formula, symmetry, case, theory, result
wolframite indium tantalate, P2/c, "gap: G0W0, wavelength: 589, thickness: 500", r²SCAN, theoretical Kane parameter Ep for the transition across the lowest direct bandgap 0.18 eV
triclinic ZnTaO3, P-1, -, r²SCAN, mean atomic volume 13.7 Å^3/atom
monoclinic SrCa4O5, C2/m, -, r²SCAN, ε∞ (r2SCAN) 3.53
LiCaNi2As2, P-3m1, -, r²SCAN, calculated density 5.52 g cm⁻³; formation energy with respect to competing phases 18 meV/atom; cohesive energy 3.88 eV per atom; Fermi-level density of states 0.55 per eV per atom
cubic ZnBe3Te4, P-43m, -, "the study of doping limits (r²SCAN+rVV10, against HSE06's band edges)", "upper limit of the Fermi level under n-type doping, measured down from the CBM 0.806 eV; VBM-referenced Fermi energy at the hole-doping limit -0.82 eV"
tetragonal InPb2Sb, I-42d, -, r²SCAN+rVV10, bulk modulus K 31 GPa
rhombohedral Ca4NiO6, R-3c, -, r²SCAN, calculated density 3.96 g cm⁻³; formation energy with respect to competing phases -9 meV/atom; cohesive energy 5.37 eV per atom
trigonal ScSiTe3, P-31m, -, r²SCAN+rVV10, mean atomic volume 30.7 Å^3/atom